PBEsol+D3(BJ) run on orthorhombic BaMg2P2 (#70) (remark: doubtful: it includes the strain energy of another functional's geometry) finished: energy relative to the I4/mmm structure = 46.97 meV/atom
RPA@r²SCAN run on rhombohedral In (indium) (#166) (remark: doubtful: it includes the strain energy of another functional's geometry) finished: energy relative to the I4/mmm structure = 9.16 meV/atom